Co4 Cr1 Ge4 Mn7 (space group P-43m, No. 215) was studied in PBEsol (remark: doubtful), where its formation energy per atom equals -0.19 eV per atom.

Within mBEEF, In substituting for Sc in ScCoBN (space group P4/nmm) (1 in 8) is found to have a substitutional energy of 5.00 eV.

A Sn substitutional on Al (Sn_Al) (next to 8 Al and 4 Ta) in Al5 Ta4 (space group I4/mmm, No. 139) (1 of 15 replaced) was studied in PBEsol, where its substitutional energy equals 0.98 eV.

Within PBEsol, the (010) surface of Bi2InO4F (space group C2/m) (3.4 Å film) is found to have an E_surf of 0.56 J m⁻².

Within vdW-DF2, the (100) surface of Ti7Rh (space group Immm) (6.1 Å film) is found to have a work function Φ of 3.04 eV.

Within r2SCAN, a (010)-oriented surface of Au6 In2 Pd1 (space group C2/m, No. 12) (8.2-Å-thick slab) (remark: doubtful) is found to have an electronic density of states near the Fermi level (within about 0.2 eV) of 0.286 states/eV per atom.

A (010)-oriented surface of ordered W0.6Mo0.4 (space group Fmmm, No. 69) (4.5-Å-thick slab) was studied in r2SCAN, where its electronic density of states near the Fermi level (within about 0.2 eV) equals 0.937 states/eV per atom.

The (010) surface of AgBi2O3F (space group P21/m) (5.3 Å film) was studied in r2SCAN+D4, where its ionization energy equals 5.25 eV.